Calculated properties

one-shot HSE06 on r²SCAN+rVV10 orbitals and geometries predicts that an unsupported (001) nanosheet comprising 6 cationic layers of t-Hf0.5Zr0.5O2 (P42/nmc) ((hkl) in the 3.6 × 3.6 × 5.2 Å cell setting, Hf/Zr ordered in alternate planes, 1×2 in-plane supercell, no adsorbates) (remark: not checked against measurements; it may have no barrier to the lower form; only metastable) has a surface energy (mean of both faces) of 1.3 J m-2 and an E − E(bulk monoclinic P21/c) of 471.5 meV per cation. LDA on r²SCAN+rVV10 geometries predicts that a free-standing (-111) film of 5 cation layers cut from monoclinic (P21/c) HfO2 (with 4 × (O added as a peroxide) on each face per 44 Å² cell) (remark: not checked against measurements) has a surface energy (mean of both faces, relative to the crystal and free O2 at 0 K) of 1.7 J m-2, an excess energy over the bulk monoclinic (P21/c) polymorph and free O2 molecules at 0 K of 472.2 meV per cation, a chemisorption energy per O from O2 as a peroxo species on the bare film (negative when favoured) of 0.231 eV and an absolute electrostatic potential energy difference between the vacuum regions on either side of the slab of 0.00 eV. r²SCAN+rVV10 gives a freestanding (-101)-oriented monoclinic ZrO2 (P21/c) thin film with a thickness of 8 cation layers (biaxial strain ε = -1.5%, bare surfaces) (remark: not checked against measurements) a surface energy (mean of both faces, relative to the equally strained crystal) of 1.7 J m-2, a formation energy from unstrained monoclinic (P21/c) bulk of 467.8 meV per cation, an energy of the bulk counterpart under the same strain above the strain-free bulk P21/c phase of 16.8 meV per cation and an absolute electrostatic potential energy difference between the vacuum regions on either side of the slab of 0.00 eV.